single phosphorus atom on a pristine suspended single-layer 1H-WS<sub>2</sub> membrane by HSE06-D3(BJ) on r2SCAN+rVV10 geometries (remark: barely checked against measurements; a lower state that displaces an atom of the sheet isn't counted) → E<sub>ads</sub> at the preferred site (vs. isolated atom, > 0 if bound) 0.68 eV
Si–O bond cleavage in Si(OSiH<sub>3</sub>)<sub>3</sub>-OSiH<sub>3</sub> (a cluster model of SiO<sub>2</sub>) by aqueous F⁻ in the presence of NH<sub>4</sub>⁺, with 3 extra water molecules treated explicitly, 1 mol L⁻¹ preassembled etchant, via an associative pathway by LC-ωPBE-D3(BJ)/SMD//B3LYP-D4 (remark: this method missed its lab check; the change with temperature is unreliable) → log10 of the per-bond transition state theory rate in s⁻¹ at 80 °C with 1 M preformed etchant complex -1.3